Computed values

Calculations on a freestanding ZrO₂ membrane with (110) faces and 8 cation layers, derived from the polar oIII polymorph (Pca2_1) (polar axis c, with 4 H2O taken up on each face per 37 Å² cell) with r2SCAN+rVV10 (remark: not checked against measurements) yield a surface stress along the cell's 5.08 Å edge (positive if tensile) of -0.39 N/m, a surface stress perpendicular to the cell's 5.08 Å edge (positive if tensile) of -0.14 N/m and a magnitude of the shear surface stress along the cell's 5.08 Å edge of 0.00 N/m.